Relaxed structures from a DFT study of interstitial H in amorphous SnO2

They can include metastable forms and reference structures, such as a clean host or a free molecule. Learned potentials proposed many of the starting structures, and made any amorphous part.

A periodic cell (HO104Sn52, charge +1), relaxed in r2SCAN:
157
Lattice="12.6216 0 0 0 12.6216 0 0 0 12.6216" pbc="T T T"
O 3.447 1.931 0.13
O 11.263 3.694 0.168
O 8.719 11.616 0.498
Sn 11.751 5.698 0.566
O 12.451 7.62 0.642
O 9.482 8.404 0.738
O 1.073 4.991 0.903
O 7.218 7.219 0.901
Sn 12.116 2.171 1.128
Sn 5.282 6.484 1.083
O 11.166 10.587 1.238
O 2.997 11.598 1.187
O 5.388 2.622 1.299
O 7.707 1.184 1.427
O 10.853 0.799 1.524
Sn 4.806 10.491 1.472
Sn 0.146 9.441 1.644
O 4.542 8.355 1.697
O 6.783 10.159 1.657
O 1.308 2.189 1.854
O 9.042 3.804 1.88
O 5.45 12.405 1.94
Sn 3.954 1.361 1.985
Sn 7.161 3.151 1.975
O 6.182 5.077 2.216
Sn 8.009 8.578 2.192
Sn 7.562 11.947 2.344
O 2.012 9.353 2.415
O 11.195 5.857 2.517
O 0.464 11.41 2.464
O 3.847 6.075 2.581
O 9.14 10.038 2.922
Sn 11.135 12.035 2.86
Sn 1.479 3.799 2.955
O 3.462 3.25 3.058
O 11.837 3.302 3.067
Sn 3.178 7.902 3.145
O 11.839 8.416 3.088
Sn 2.291 11.344 3.245
O 2.987 0.559 3.532
Sn 10.033 4.535 3.497
O 1.37 5.625 3.543
O 4.189 10.344 3.482
O 9.179 12.509 3.537
O 6.596 8.186 3.61
Sn 4.865 4.578 3.694
O 9.116 7.47 3.666
O 6.431 3.148 3.937
Sn 12.464 6.724 4.064
Sn 10.313 9.074 4.259
O 11.922 0.618 4.443
O 6.906 11.235 4.355
O 1.56 7.881 4.503
O 11.431 10.746 4.484
O 8.368 5.006 4.606
O 9.745 2.916 4.716
Sn 5.649 9.611 4.801
Sn 7.63 6.877 4.931
O 4.1 8.12 4.914
Sn 11.719 2.513 5.006
O 1.057 3.2 5.027
O 11.289 5.315 5.139
O 5.929 5.816 5.052
O 1.652 11.434 5.263
O 3.636 4.916 5.354
Sn 8.488 12.128 5.414
O 11.527 7.888 5.544
O 7.603 1.282 5.689
Sn 7.744 3.223 5.657
O 9.141 9.96 5.666
O 4.597 0.003 5.806
Sn 12.145 11.844 6.022
O 6.83 8.365 6.126
Sn 2.546 7.492 6.196
Sn 2.712 0.319 6.309
H 1.992 9.945 6.254
Sn 2.182 4.071 6.537
O 8.959 7.081 6.515
O 10.211 12.441 6.535
O 0.695 0.764 6.739
O 1.371 5.974 6.658
Sn 5.058 5.446 6.816
Sn 10.859 6.494 6.84
O 5.131 10.062 6.756
O 6.004 3.605 6.867
O 3.159 2.216 6.95
O 11.28 2.658 6.971
O 2.088 9.283 6.987
O 7.636 11.769 7.261
Sn 5.622 11.985 7.332
O 4.108 7.221 7.434
Sn 8.917 9 7.351
O 8.528 4.373 7.478
O 12.485 10.76 7.781
Sn 5.735 8.374 7.891
O 3.698 4.535 7.993
O 6.435 6.346 7.983
O 2.902 11.84 7.977
O 1.068 3.601 8.119
O 10.581 8.13 8.151
Sn 0.014 1.899 8.261
O 11.251 5.265 8.318
O 8.82 1.816 8.419
Sn 4.713 2.85 8.374
O 5.483 1.037 8.538
Sn 9.984 3.402 8.518
O 9.735 10.538 8.501
Sn 9.292 12.551 8.468
O 7.429 9.256 8.566
Sn 1.718 10.42 8.7
O 11.254 0.505 9.008
Sn 7.454 5.09 9.218
O 5.489 11.266 9.22
Sn 11.317 9.661 9.304
O 0.496 8.742 9.434
Sn 0.27 4.773 9.613
O 1.112 1.12 9.695
O 11.636 3.115 9.687
O 5.909 3.954 9.81
O 5.452 8.733 9.841
O 1.902 5.87 9.934
O 8.19 12.102 10.15
O 9.013 4.172 10.156
O 7.878 6.725 10.225
O 2.85 9.629 10.176
O 3.972 2.338 10.271
Sn 6.975 10.348 10.269
Sn 5.102 0.24 10.428
O 0.928 11.273 10.421
Sn 12.178 0.065 10.712
O 10.822 11.266 10.901
O 3.234 12.535 11.026
O 1.384 3.599 11.126
Sn 4.011 8.264 11.117
O 11.031 8.726 11.109
Sn 2.198 1.784 11.24
O 12.283 6.028 11.196
O 6.307 1.561 11.334
Sn 0.417 7.986 11.338
O 8.3 9.307 11.31
O 9.406 1.812 11.738
O 6.229 11.646 11.713
O 5.242 6.935 11.801
Sn 5.298 3.23 11.867
Sn 2.261 5.273 11.875
Sn 8.527 7.286 11.948
Sn 2.45 10.906 11.868
Sn 7.945 0.504 12.019
O 2.366 7.375 11.975
O 0.403 1.032 12.221
Sn 9.24 3.745 12.178
O 4.215 9.93 12.239
O 0.965 9.716 12.436
Sn 9.926 10.145 12.357
O 7.214 3.872 12.549
O 4.097 4.736 12.489
O 9.741 5.736 12.475

A periodic cell (HO104Sn52, charge +1), relaxed in HSE06:
157
Lattice="12.6216 0 0 0 12.6216 0 0 0 12.6216" pbc="T T T"
O 3.43 1.902 0.13
O 11.237 3.705 0.184
Sn 11.755 5.713 0.535
O 8.716 11.621 0.489
O 12.426 7.644 0.629
O 9.46 8.427 0.729
O 1.052 5.062 0.798
O 7.216 7.245 0.923
Sn 12.106 2.192 1.117
Sn 5.287 6.524 1.116
O 11.177 10.59 1.238
O 2.998 11.553 1.185
O 5.383 2.625 1.277
O 7.689 1.18 1.429
Sn 4.808 10.493 1.483
O 10.888 0.807 1.562
Sn 0.153 9.447 1.647
O 4.532 8.377 1.719
O 6.788 10.173 1.679
O 1.285 2.243 1.833
O 9.019 3.811 1.892
O 5.452 12.403 1.922
Sn 3.978 1.353 1.958
Sn 7.149 3.154 1.956
O 6.151 5.072 2.193
Sn 8.019 8.596 2.207
Sn 7.562 11.957 2.34
O 11.184 5.841 2.495
O 1.997 9.357 2.471
O 0.467 11.4 2.488
O 3.861 6.102 2.602
O 9.169 10.029 2.927
Sn 11.149 12.029 2.872
O 3.471 3.242 3.068
O 11.824 3.286 3.112
Sn 1.482 3.715 3.076
O 11.853 8.412 3.089
Sn 3.177 7.913 3.158
Sn 2.299 11.354 3.249
O 2.987 0.566 3.465
Sn 10.03 4.53 3.493
O 1.321 5.569 3.479
O 4.204 10.372 3.488
O 9.182 12.486 3.532
O 6.604 8.203 3.619
Sn 4.861 4.577 3.687
O 9.107 7.486 3.675
O 6.437 3.17 3.916
Sn 12.453 6.698 4.03
Sn 10.329 9.071 4.262
O 6.916 11.24 4.356
O 11.907 0.614 4.473
O 1.572 7.792 4.495
O 11.437 10.748 4.499
O 8.371 5.016 4.611
O 9.733 2.938 4.733
Sn 5.654 9.619 4.801
Sn 7.629 6.882 4.93
O 4.081 8.161 4.915
Sn 11.687 2.501 5.023
O 5.928 5.82 5.042
O 1.049 3.175 5.077
O 11.28 5.327 5.123
O 1.667 11.466 5.267
O 3.656 4.867 5.361
Sn 8.492 12.137 5.409
O 11.531 7.87 5.523
Sn 7.736 3.23 5.636
O 7.625 1.295 5.664
O 9.151 9.952 5.665
O 4.57 0.003 5.856
Sn 12.145 11.842 6.036
O 6.823 8.352 6.12
Sn 2.553 7.487 6.198
H 2.002 9.933 6.275
Sn 2.698 0.3 6.384
O 8.959 7.092 6.51
O 10.209 12.423 6.539
Sn 2.205 4.059 6.574
O 1.425 5.955 6.663
O 0.687 0.744 6.778
Sn 5.073 5.433 6.805
Sn 10.847 6.499 6.817
O 5.167 10.065 6.753
O 6.01 3.595 6.853
O 3.151 2.202 6.992
O 11.277 2.645 6.977
O 2.075 9.265 6.995
Sn 8.926 9.007 7.345
O 7.646 11.79 7.251
Sn 5.645 11.982 7.333
O 4.136 7.213 7.397
O 8.514 4.362 7.488
O 12.481 10.754 7.79
Sn 5.747 8.363 7.884
O 3.73 4.523 7.992
O 6.434 6.331 7.987
O 2.878 11.801 8.011
O 1.045 3.603 8.114
O 10.585 8.141 8.13
Sn 0.007 1.904 8.276
O 11.245 5.269 8.28
O 8.845 1.807 8.42
Sn 4.732 2.844 8.382
O 5.468 1.025 8.544
Sn 9.974 3.405 8.509
O 9.736 10.538 8.505
Sn 9.31 12.552 8.469
O 7.439 9.245 8.557
Sn 1.697 10.398 8.724
O 11.26 0.51 9.028
Sn 7.458 5.089 9.22
O 5.519 11.269 9.213
Sn 11.305 9.655 9.306
O 0.488 8.763 9.453
Sn 0.242 4.783 9.602
O 1.11 1.121 9.699
O 11.621 3.134 9.668
O 5.931 3.935 9.797
O 5.45 8.725 9.823
O 1.87 5.852 9.905
O 9.013 4.173 10.15
O 8.21 12.105 10.144
O 2.858 9.638 10.184
O 3.981 2.338 10.273
O 7.847 6.696 10.271
Sn 7.004 10.359 10.251
Sn 5.104 0.228 10.428
O 0.947 11.278 10.444
Sn 12.197 0.056 10.714
O 10.837 11.271 10.909
O 3.248 12.533 11.032
O 1.387 3.591 11.091
O 12.234 6.067 11.149
Sn 4.024 8.28 11.116
O 11.036 8.752 11.108
Sn 2.201 1.793 11.233
O 6.291 1.549 11.342
Sn 0.415 7.995 11.344
O 8.308 9.312 11.299
O 6.252 11.647 11.684
O 9.374 1.831 11.763
Sn 5.297 3.231 11.847
Sn 2.258 5.271 11.827
O 5.215 6.95 11.846
O 2.366 7.378 11.901
Sn 2.472 10.899 11.87
Sn 7.938 0.506 12.015
Sn 8.511 7.295 11.964
O 0.38 1.064 12.205
Sn 9.227 3.761 12.173
O 4.238 9.931 12.243
O 4.084 4.718 12.415
Sn 9.932 10.156 12.357
O 7.211 3.861 12.543
O 9.729 5.746 12.472
O 0.999 9.707 12.453

A periodic cell (HO104Sn52, charge -1), relaxed in r2SCAN:
157
Lattice="12.6216 0 0 0 12.6216 0 0 0 12.6216" pbc="T T T"
O 3.364 2.03 0.137
O 11.193 3.672 0.19
Sn 11.675 5.697 0.53
O 8.769 11.591 0.468
O 12.462 7.581 0.556
O 9.516 8.364 0.718
O 0.961 4.969 0.776
O 7.275 7.13 0.9
Sn 5.325 6.411 1.038
O 3.1 11.653 1.085
Sn 12.088 2.196 1.161
O 11.233 10.545 1.237
O 5.355 2.474 1.306
O 7.741 1.126 1.441
Sn 4.865 10.414 1.421
O 10.917 0.73 1.506
Sn 0.25 9.393 1.579
O 6.863 10.083 1.602
O 4.687 8.272 1.656
Sn 3.957 1.058 1.815
O 5.56 12.305 1.841
O 1.256 2.132 1.919
O 8.996 3.733 1.906
Sn 7.114 3.058 2.002
O 2.161 9.137 2.029
O 6.16 4.979 2.199
Sn 8.056 8.512 2.176
Sn 7.665 11.847 2.329
O 11.147 5.826 2.493
O 0.572 11.326 2.476
O 3.864 6.028 2.55
O 9.165 10.012 2.89
Sn 11.26 12.005 2.871
O 11.884 8.391 3.029
O 3.477 3.174 3.124
O 11.775 3.253 3.14
Sn 3.234 7.877 3.068
Sn 1.524 3.605 3.163
O 3.036 0.46 3.435
O 1.31 5.481 3.442
O 4.363 10.295 3.383
Sn 10.01 4.491 3.498
Sn 2.307 11.25 3.528
O 9.255 12.472 3.533
O 6.651 8.135 3.595
Sn 4.83 4.54 3.694
O 9.165 7.466 3.681
O 6.418 3.121 3.966
Sn 12.478 6.662 3.991
Sn 10.381 9.082 4.226
O 6.956 11.231 4.336
O 1.593 7.748 4.372
H 2.113 9.835 4.429
O 11.878 0.647 4.478
O 11.495 10.75 4.52
O 8.357 4.997 4.602
Sn 5.687 9.579 4.749
O 9.676 2.896 4.762
Sn 7.647 6.861 4.927
O 4.109 8.123 4.864
O 5.922 5.802 5.031
Sn 11.649 2.511 5.094
O 11.283 5.286 5.126
O 1.016 3.182 5.164
O 3.612 4.872 5.375
O 1.505 11.874 5.395
Sn 8.523 12.136 5.398
O 11.575 7.861 5.48
O 9.188 9.965 5.638
O 7.558 1.258 5.695
Sn 7.693 3.212 5.673
O 4.47 0.116 5.877
O 6.842 8.363 6.102
Sn 12.169 11.909 6.088
Sn 2.486 7.678 6.176
O 8.974 7.082 6.506
Sn 2.626 0.427 6.568
Sn 2.139 4.186 6.633
O 1.358 6.074 6.633
O 10.211 12.487 6.557
O 5.179 10.119 6.685
Sn 5.012 5.502 6.787
Sn 10.889 6.518 6.803
O 0.567 0.938 6.878
O 5.942 3.633 6.866
O 11.183 2.762 7.035
O 2.075 9.331 7.018
O 3.083 2.325 7.122
O 7.653 11.772 7.24
Sn 8.934 9.014 7.323
Sn 5.649 12.053 7.259
O 4.104 7.277 7.367
O 8.437 4.387 7.491
Sn 5.711 8.427 7.846
O 12.452 10.844 7.857
O 6.396 6.382 7.971
O 3.681 4.642 8.057
O 10.622 8.18 8.082
O 0.958 3.769 8.184
O 2.899 11.899 8.151
O 11.146 5.315 8.325
O 8.76 1.827 8.409
Sn 12.539 2.039 8.36
Sn 4.698 2.924 8.413
O 5.464 1.084 8.52
O 7.439 9.246 8.53
O 9.713 10.553 8.505
Sn 9.291 12.573 8.477
Sn 9.88 3.441 8.55
Sn 1.737 10.344 8.644
O 11.196 0.595 9.095
O 5.544 11.283 9.143
Sn 7.396 5.146 9.22
Sn 11.311 9.692 9.308
O 0.461 8.756 9.421
O 1.097 1.188 9.685
Sn 0.117 4.886 9.677
O 11.532 3.2 9.762
O 5.886 3.988 9.834
O 5.463 8.759 9.809
O 1.593 6.204 10.12
O 7.958 6.781 10.148
O 8.201 12.101 10.145
O 8.913 4.177 10.188
O 2.846 9.557 10.187
Sn 6.999 10.337 10.229
O 3.968 2.379 10.283
Sn 5.098 0.214 10.366
O 1.002 11.313 10.386
Sn 12.226 0.049 10.709
O 10.863 11.26 10.899
O 1.494 3.718 10.972
O 3.262 12.571 11.045
O 11.932 6.049 11.136
Sn 4.068 8.228 11.121
O 10.994 8.715 11.079
Sn 2.185 1.832 11.209
Sn 0.466 7.881 11.249
O 6.272 1.528 11.329
O 8.293 9.312 11.325
O 9.347 1.8 11.734
O 5.36 6.908 11.744
O 6.235 11.622 11.664
Sn 2.481 10.879 11.834
Sn 5.251 3.175 11.91
Sn 2.272 5.31 11.948
Sn 8.533 7.287 11.915
Sn 7.915 0.464 12.022
O 2.501 7.356 12.109
O 0.387 1.129 12.19
Sn 9.171 3.715 12.207
O 4.266 9.901 12.201
O 0.938 9.694 12.315
Sn 9.986 10.11 12.355
O 4.126 4.755 12.496
O 9.632 5.691 12.536
O 7.151 3.812 12.581

A periodic cell (HO104Sn52, charge -1), relaxed in HSE06:
157
Lattice="12.6216 0 0 0 12.6216 0 0 0 12.6216" pbc="T T T"
O 3.394 1.95 0.114
O 11.199 3.701 0.201
Sn 11.724 5.723 0.516
O 8.75 11.598 0.466
O 12.372 7.656 0.589
O 1.005 5.088 0.727
O 9.48 8.394 0.72
O 7.254 7.148 0.893
Sn 12.101 2.215 1.136
Sn 5.3 6.438 1.065
O 3.108 11.635 1.082
O 5.345 2.468 1.314
O 11.211 10.565 1.273
Sn 4.852 10.384 1.441
O 7.718 1.114 1.453
O 10.946 0.767 1.553
Sn 0.233 9.427 1.632
O 6.854 10.079 1.611
O 4.666 8.28 1.709
Sn 3.99 1 1.774
O 5.564 12.275 1.817
O 1.261 2.236 1.871
O 8.977 3.768 1.892
Sn 7.109 3.06 1.978
O 2.125 9.049 2.009
O 6.13 4.978 2.167
Sn 8.04 8.517 2.186
Sn 7.663 11.833 2.334
O 11.147 5.834 2.476
O 0.569 11.334 2.514
O 3.867 6.039 2.572
O 9.142 10.007 2.903
Sn 11.259 12.03 2.894
Sn 3.192 7.856 3.096
O 11.875 8.413 3.069
O 3.477 3.207 3.151
O 11.769 3.265 3.151
Sn 1.545 3.63 3.182
O 3.039 0.479 3.392
O 1.266 5.497 3.406
O 4.374 10.335 3.403
Sn 10.02 4.499 3.478
O 9.251 12.455 3.534
O 6.652 8.143 3.61
Sn 2.313 11.289 3.553
Sn 4.84 4.544 3.69
O 9.151 7.486 3.687
O 6.445 3.151 3.941
Sn 12.459 6.675 3.997
Sn 10.363 9.098 4.237
O 6.961 11.231 4.338
O 1.58 7.73 4.416
H 2.102 9.832 4.361
O 11.869 0.66 4.508
O 11.473 10.771 4.533
O 8.376 5.015 4.601
O 9.689 2.932 4.76
Sn 5.678 9.576 4.752
Sn 7.651 6.869 4.931
O 4.083 8.149 4.862
O 5.938 5.8 5.023
Sn 11.653 2.534 5.085
O 11.277 5.317 5.12
O 1.022 3.189 5.157
O 3.645 4.854 5.379
O 1.512 11.884 5.401
Sn 8.516 12.15 5.399
O 11.549 7.869 5.491
Sn 7.71 3.23 5.643
O 7.603 1.287 5.671
O 9.179 9.966 5.652
O 4.461 0.078 5.904
O 6.834 8.35 6.102
Sn 12.165 11.914 6.095
Sn 2.499 7.653 6.2
O 8.97 7.098 6.512
Sn 2.628 0.414 6.594
Sn 2.18 4.158 6.635
O 1.416 6.035 6.64
O 10.202 12.462 6.568
O 5.2 10.097 6.692
Sn 5.044 5.477 6.779
Sn 10.871 6.527 6.798
O 0.575 0.899 6.907
O 5.984 3.62 6.855
O 11.191 2.74 7.027
O 3.117 2.301 7.106
O 2.07 9.274 7.076
O 7.643 11.802 7.235
O 4.142 7.252 7.336
Sn 8.934 9.023 7.329
Sn 5.64 12.022 7.275
O 8.463 4.392 7.502
Sn 5.725 8.399 7.848
O 12.444 10.823 7.853
O 3.729 4.601 8.029
O 6.413 6.358 7.973
O 0.973 3.7 8.14
O 10.606 8.187 8.094
O 2.885 11.874 8.15
O 11.195 5.33 8.299
O 8.791 1.829 8.424
Sn 12.532 2.013 8.363
Sn 4.73 2.905 8.414
O 5.447 1.057 8.53
Sn 9.898 3.444 8.543
O 7.44 9.236 8.534
O 9.705 10.558 8.518
Sn 9.29 12.578 8.48
Sn 1.721 10.341 8.653
O 11.192 0.588 9.116
O 5.555 11.272 9.149
Sn 7.408 5.125 9.221
Sn 11.3 9.692 9.307
O 0.45 8.763 9.472
Sn 0.185 4.87 9.616
O 1.081 1.17 9.697
O 11.548 3.226 9.725
O 5.918 3.953 9.814
O 5.447 8.738 9.798
O 1.821 5.928 9.926
O 8.204 12.111 10.15
O 8.936 4.181 10.183
O 7.884 6.74 10.217
O 2.851 9.614 10.185
Sn 7.014 10.344 10.225
O 3.961 2.389 10.279
Sn 5.101 0.198 10.372
O 0.996 11.305 10.39
Sn 12.231 0.035 10.715
O 10.869 11.256 10.917
O 3.265 12.557 11.022
O 1.393 3.627 11.054
O 12.142 6.107 11.12
Sn 4.022 8.25 11.089
O 10.976 8.741 11.088
Sn 2.184 1.815 11.207
O 6.247 1.512 11.349
Sn 0.407 8.007 11.335
O 8.301 9.316 11.312
O 6.238 11.612 11.644
O 9.323 1.825 11.773
Sn 2.254 5.292 11.824
O 5.233 6.915 11.79
Sn 2.485 10.89 11.839
Sn 5.225 3.161 11.917
Sn 8.529 7.302 11.929
O 2.368 7.386 11.917
Sn 7.906 0.479 12.03
O 0.381 1.092 12.2
Sn 9.175 3.744 12.209
O 4.238 9.875 12.227
O 4.078 4.723 12.448
O 0.915 9.774 12.371
Sn 9.977 10.13 12.373
O 9.694 5.724 12.469
O 7.149 3.789 12.572

A periodic cell (HO104Sn52, charge +1), relaxed in r2SCAN:
157
Lattice="12.6216 0 0 0 12.6216 0 0 0 12.6216" pbc="T T T"
O 3.512 1.697 0.091
O 11.278 3.713 0.168
O 8.619 11.625 0.547
Sn 11.754 5.711 0.586
O 12.393 7.682 0.656
O 9.488 8.443 0.701
O 1.09 5.037 0.932
O 7.197 7.278 0.899
Sn 12.148 2.169 1.093
Sn 5.275 6.55 1.127
O 3.04 11.572 1.245
O 5.376 2.665 1.281
O 11.116 10.603 1.277
O 7.702 1.234 1.419
O 10.838 0.859 1.535
Sn 4.831 10.463 1.533
Sn 0.111 9.487 1.674
O 6.786 10.165 1.701
O 1.356 2.264 1.771
O 4.519 8.366 1.802
Sn 7.167 3.178 1.949
O 9.044 3.862 1.864
Sn 3.971 1.393 2.011
O 5.447 12.422 1.978
O 6.188 5.107 2.203
Sn 8.031 8.597 2.21
O 1.993 9.317 2.404
O 0.476 11.44 2.435
Sn 7.527 12 2.353
O 11.221 5.882 2.534
O 3.84 6.063 2.586
Sn 11.105 12.062 2.837
Sn 1.48 3.873 2.913
O 3.458 3.262 3.035
O 11.892 3.338 3.042
O 9.15 10.034 2.96
O 11.853 8.423 3.121
Sn 3.106 7.846 3.209
Sn 2.288 11.322 3.256
Sn 10.046 4.56 3.489
O 1.412 5.721 3.525
O 4.185 10.393 3.517
O 9.159 12.522 3.531
O 2.978 0.573 3.572
O 6.611 8.194 3.625
Sn 4.885 4.57 3.682
O 9.129 7.463 3.672
O 6.454 3.152 3.914
Sn 12.485 6.755 4.128
Sn 10.32 9.08 4.286
O 11.934 0.652 4.402
O 11.422 10.771 4.43
O 6.918 11.226 4.365
O 8.394 5.016 4.621
O 1.529 7.965 4.612
O 9.782 2.928 4.682
Sn 5.641 9.617 4.814
Sn 7.642 6.892 4.946
O 4.07 8.159 4.94
Sn 11.752 2.545 4.989
O 1.081 3.244 4.995
O 5.95 5.823 5.029
O 11.31 5.317 5.155
O 1.662 11.5 5.202
O 3.687 4.85 5.335
Sn 8.493 12.118 5.422
Sn 7.78 3.226 5.644
O 11.506 7.888 5.577
O 4.708 0.028 5.737
O 7.653 1.292 5.7
O 9.167 9.957 5.708
Sn 12.189 11.862 5.939
Sn 2.789 0.413 6.044
O 6.84 8.385 6.134
Sn 2.534 7.614 6.309
Sn 2.203 4.091 6.53
O 10.226 12.418 6.52
O 1.425 5.982 6.638
O 8.946 7.096 6.55
O 0.75 0.754 6.711
O 3.205 2.238 6.844
Sn 5.089 5.413 6.787
O 5.103 10.046 6.772
O 6.054 3.588 6.863
Sn 10.832 6.479 6.859
O 11.316 2.652 6.96
O 7.626 11.747 7.27
Sn 5.58 11.973 7.344
O 4.185 7.152 7.375
Sn 8.924 9.031 7.409
O 8.579 4.361 7.466
O -0.001 10.581 7.472
O 2.143 8.852 7.756
O 3.062 11.999 7.821
Sn 5.741 8.34 7.881
O 3.736 4.504 7.986
O 6.482 6.313 7.963
O 1.117 3.55 8.129
Sn 0.049 1.849 8.242
O 10.59 8.135 8.15
Sn 4.731 2.813 8.339
O 11.28 5.249 8.329
O 8.831 1.808 8.45
O 5.526 1.026 8.544
Sn 10.015 3.374 8.514
Sn 1.875 10.644 8.532
Sn 9.286 12.538 8.467
O 7.411 9.25 8.608
O 9.819 10.548 8.577
H 1.201 8.215 8.789
O 11.263 0.47 8.944
Sn 11.537 9.678 9.102
Sn 7.469 5.065 9.207
O 5.405 11.258 9.238
O 0.371 8.181 9.375
Sn 0.286 4.74 9.61
O 1.098 0.985 9.705
O 11.67 3.072 9.677
O 5.915 3.918 9.802
O 5.354 8.721 9.806
O 1.977 5.741 9.917
O 0.388 10.957 9.965
O 9.052 4.199 10.141
O 8.081 12.126 10.116
O 3.956 2.234 10.249
O 7.794 6.696 10.272
O 2.644 9.708 10.265
Sn 6.918 10.374 10.287
Sn 5.046 0.255 10.45
Sn 12.11 0.017 10.694
O 3.088 12.414 10.918
O 11.147 9.003 11.023
Sn 3.923 8.261 11.066
O 1.347 3.533 11.186
O 12.346 6.013 11.242
O 10.502 11.711 11.193
O 6.313 1.548 11.337
Sn 2.171 1.729 11.264
O 8.268 9.333 11.31
Sn 0.362 8.027 11.392
O 9.404 1.867 11.733
O 6.137 11.636 11.729
Sn 5.337 3.237 11.836
O 5.114 6.93 11.841
Sn 2.244 5.245 11.868
Sn 8.491 7.316 11.95
O 2.29 7.392 11.935
Sn 7.986 0.523 12.002
Sn 2.522 10.866 12.008
O 0.423 0.93 12.219
Sn 9.251 3.788 12.176
O 4.228 9.85 12.289
Sn 9.899 10.218 12.344
O 0.878 9.861 12.415
O 7.222 3.908 12.529
O 4.051 4.647 12.455
O 9.753 5.782 12.462

A periodic cell (HO104Sn52, charge +1), relaxed in HSE06:
157
Lattice="12.6216 0 0 0 12.6216 0 0 0 12.6216" pbc="T T T"
O 3.476 1.665 0.095
O 11.252 3.721 0.183
O 8.613 11.638 0.536
Sn 11.76 5.718 0.57
O 12.392 7.695 0.65
O 9.475 8.467 0.698
O 1.074 5.069 0.867
O 7.207 7.309 0.926
Sn 12.129 2.177 1.07
O 5.373 2.667 1.242
Sn 5.294 6.616 1.183
O 3.055 11.529 1.235
O 11.133 10.605 1.28
O 7.689 1.243 1.419
Sn 4.848 10.481 1.541
O 10.863 0.861 1.572
Sn 0.126 9.493 1.675
O 6.801 10.182 1.724
O 1.315 2.296 1.76
O 4.527 8.409 1.824
Sn 7.15 3.188 1.931
O 9.017 3.875 1.875
Sn 3.992 1.403 1.98
O 5.466 12.425 1.961
O 6.149 5.107 2.182
Sn 8.048 8.62 2.231
Sn 7.532 12.019 2.345
O 1.986 9.337 2.449
O 11.205 5.872 2.516
O 0.484 11.435 2.453
O 3.855 6.123 2.624
Sn 11.123 12.054 2.849
O 3.456 3.28 3.012
Sn 1.463 3.814 2.978
O 9.187 10.028 2.968
O 11.869 3.33 3.078
O 11.869 8.424 3.12
Sn 3.127 7.901 3.231
Sn 2.307 11.358 3.248
O 3.002 0.589 3.491
Sn 10.042 4.554 3.485
O 1.364 5.663 3.495
O 4.202 10.415 3.522
O 9.162 12.502 3.525
O 6.621 8.212 3.635
Sn 4.87 4.581 3.675
O 9.123 7.482 3.688
O 6.448 3.178 3.89
Sn 12.476 6.736 4.094
Sn 10.34 9.079 4.293
O 11.914 0.649 4.434
O 11.433 10.773 4.442
O 6.927 11.233 4.375
O 8.392 5.023 4.622
O 1.552 7.885 4.603
O 9.772 2.952 4.701
Sn 5.653 9.63 4.82
Sn 7.641 6.896 4.949
Sn 11.729 2.537 4.998
O 1.072 3.218 5.024
O 5.948 5.826 5.026
O 4.062 8.21 4.958
O 11.296 5.336 5.14
O 1.674 11.554 5.189
O 3.704 4.806 5.346
Sn 8.501 12.13 5.415
Sn 7.766 3.234 5.621
O 11.518 7.876 5.558
O 7.668 1.304 5.667
O 9.178 9.95 5.71
O 4.67 0.018 5.79
Sn 12.186 11.861 5.952
O 6.839 8.374 6.136
Sn 2.769 0.379 6.16
Sn 2.543 7.585 6.309
Sn 2.215 4.071 6.55
O 8.95 7.103 6.547
O 10.223 12.403 6.523
O 1.467 5.953 6.642
O 0.737 0.729 6.757
O 6.053 3.577 6.847
Sn 5.101 5.399 6.783
Sn 10.828 6.488 6.836
O 5.147 10.052 6.777
O 3.193 2.218 6.889
O 11.312 2.64 6.963
O 4.209 7.145 7.345
O 7.644 11.77 7.262
Sn 5.618 11.969 7.346
Sn 8.93 9.034 7.403
O 8.557 4.35 7.475
O 12.613 10.573 7.475
O 2.121 8.82 7.736
Sn 5.751 8.331 7.879
O 3.025 11.948 7.877
O 3.757 4.487 7.982
O 6.479 6.3 7.973
O 1.092 3.548 8.121
O 10.595 8.146 8.129
Sn 0.036 1.852 8.258
Sn 4.745 2.805 8.342
O 11.271 5.257 8.294
O 8.853 1.798 8.444
O 5.51 1.014 8.542
Sn 10.001 3.378 8.498
Sn 1.851 10.584 8.548
Sn 9.304 12.539 8.465
O 7.421 9.245 8.603
O 9.821 10.549 8.575
H 1.176 8.186 8.783
O 11.264 0.472 8.964
Sn 11.524 9.675 9.109
Sn 7.474 5.069 9.212
O 5.443 11.26 9.232
O 0.37 8.208 9.386
Sn 0.253 4.744 9.596
O 1.09 0.988 9.714
O 11.648 3.09 9.656
O 5.936 3.901 9.785
O 5.351 8.697 9.795
O 1.927 5.729 9.898
O 0.378 10.944 9.958
O 9.05 4.199 10.133
O 8.112 12.13 10.116
O 3.964 2.217 10.245
O 7.773 6.669 10.321
O 2.668 9.707 10.266
Sn 6.955 10.393 10.274
Sn 5.04 0.246 10.444
Sn 12.126 0.002 10.693
O 3.098 12.407 10.93
O 11.157 9.017 11.025
Sn 3.943 8.26 11.076
O 1.334 3.521 11.155
O 12.298 6.035 11.215
O 10.529 11.711 11.217
O 6.299 1.537 11.336
Sn 2.17 1.734 11.258
O 8.279 9.339 11.304
Sn 0.361 8.025 11.394
O 6.156 11.642 11.7
O 9.373 1.887 11.755
Sn 5.348 3.245 11.801
Sn 2.228 5.231 11.831
O 5.077 6.921 11.906
O 2.29 7.386 11.871
Sn 7.974 0.533 11.999
Sn 8.487 7.328 11.967
Sn 2.555 10.848 12.005
O 0.4 0.955 12.202
Sn 9.24 3.805 12.17
O 4.258 9.842 12.291
O 4.018 4.596 12.352
O 0.914 9.852 12.423
Sn 9.906 10.23 12.352
O 7.22 3.904 12.519
O 9.742 5.79 12.464
